crystal	space group	system	functional	surface energy [J/m2]
Mn3Fe2Si3 (0001)	#193	terminated by a half-occupied layer of Fe, with Mn3Si3 beneath	r²SCAN	1.90
C10H14CdN4O4 (021)	#2	N-terminated, with H beneath	r2SCAN+rVV10	0.30
SrMnSbF (100)	#129	SrMnSbF-terminated, with SrMnSbF beneath	r²SCAN	0.80
Fe2Rh4ZnGa (001)	#123	terminated by a half-occupied layer of FeZn, with 2 Rh beneath	r²SCAN	2.63
gadolinium orthoniobate (GdNbO4)	#15	(11-1) face, O-terminated, with Gd beneath	r²SCAN	1.23
Sc5CP2 (010)	#55	Sc-terminated, with P beneath	r²SCAN	1.44
cesium neodymium tetraphosphate (CsNdP4O12)	#4	(001) face, O-terminated, with P and O beneath	r²SCAN	0.29
TiFePt2 (101)	#139	terminated by a half-occupied layer of Ti, with Pt beneath	r²SCAN	2.58
V3Mn2Ru	P4/mmm	(103) surface, ending in V3Mn2Ru over V3Mn2Ru	r²SCAN	2.37
LaAsO (011)	#11	As-terminated, with O beneath	r²SCAN	0.51
Ba15SrCa4 (115)	#123	Ba15SrCa4-terminated, with Ba15SrCa4 beneath	r²SCAN	0.31
HfTaC2 (100)	#123	terminated by a half-occupied layer of TaC, with HfC beneath	r²SCAN	2.65
La2OSeF2	R-3m	(10-17) surface, ending in F over O	r²SCAN	0.64
A15 V3Sb (211)	#223	V-terminated, with VSb beneath	r²SCAN	2.16
EuAuAs	P63/mmc	(10-12) surface, ending in AuAs over 2 Eu	r²SCAN	0.73
monoclinic GaAlO3 (20-1)	#12	terminated by a half-occupied layer of Al, with 2 O beneath	r²SCAN	1.16